First-principles data

crystal & space group & case & method & result \\
\hline
HfSSe$_3$Ti & Pm & nanosheet, 2 ML & r²SCAN+D3(BJ) & nearest-neighbor distance averaged over all atoms 2.522 angstrom; height difference Δz between the highest and lowest atoms 9.240 angstrom; average interlayer spacing 6.077 angstrom \\
Mn$_4$Co$_3$Ni intermetallic & P4/mmm & (110) slab, 8.0-Å-thick slab & DFT-r2SCAN & nearest-neighbor distance averaged over all atoms 2.451 angstrom; extent of the slab's atomic coordinates along the surface normal 6.250 angstrom; separation of the closest pair of atoms 2.415 angstrom \\
ytterbium nickel germanide (YbNi$_2$Ge$_2$) & I4/mmm & (100) slab, 6.0-Å-thick slab & DFT-r2SCAN & nearest-neighbor distance averaged over all atoms 2.421 angstrom; extent of the slab's atomic coordinates along the surface normal 4.267 angstrom; separation of the closest pair of atoms 2.234 angstrom \\
In2Se5 & I4/m & (100) surface, 3.6 Å film & DFT-r2SCAN & nearest-neighbor distance averaged over all atoms 2.522 angstrom; extent of the slab's atomic coordinates along the surface normal 2.968 angstrom; separation of the closest pair of atoms 2.480 angstrom \\